Simulation summary

Task: estimate the PBEsol with a finer k-mesh on r2SCAN+rVV10 geometries result for a shorted capacitor of wurtzite Al0.67Sc0.33N (0001) between Pt(111) electrodes (8 cation planes thick, ordered alloy with zigzag chains of the rarer cation, fcc Pt strained to fit the film, abrupt single-domain model, with 1 N removed and 1 O added for each outermost cation at its top interface, polarized away from the top interface) (remark: not checked against measurements; includes any change in the interface's reconstruction).
Answer: energy change from the stoichiometric interface (relative to N2 and O2 at 0 K, uncorrected) -3.00 eV per N replaced